a dielectric-dependent hybrid with spin–orbit coupling run on LaAlO3/Na0.5Ag0.5SbO3 heterojunction, coherently strained to (001)-oriented Na0.5Ag0.5SbO3 finished: valence band offset ΔE_v (positive if lower in Na0.5Ag0.5SbO3) = -0.443 eV, calculated energy gap of LaAlO3 = 5.428 eV, calculated energy gap of Na0.5Ag0.5SbO3 = 1.638 eV
a dielectric-dependent hybrid with spin–orbit coupling run on β-Al0.75Ga1.25O3/β-Al1.5Ga0.5O3 heterojunction, coherently strained to (010)-oriented β-Al1.25Ga0.75O3 (remark: this method failed a lab check: barrier for holes) finished: valence band offset ΔE_v (positive if lower in β-Al1.5Ga0.5O3) = 0.147 eV
HSE06 with spin–orbit coupling run on AlP0.5Sb0.5/Zn0.625Cd0.375Se on AlP0.5Sb0.5(110) finished: valence band offset ΔE_v (positive if lower in Zn0.625Cd0.375Se) = 0.901 eV, calculated energy gap of AlP0.5Sb0.5 = 1.484 eV, calculated energy gap of Zn0.625Cd0.375Se = 1.852 eV
HSE06 with spin–orbit coupling run on AlAs/Ge heterojunction, coherently strained to (110)-oriented Ge finished: valence band offset ΔE_v (positive if lower in Ge) = -1.257 eV, calculated energy gap of AlAs = 1.967 eV, calculated energy gap of Ge = 0.716 eV; vs expt.: the interface of Ge with AlAs: valence band offset = 0.95 eV (in size, photoemission)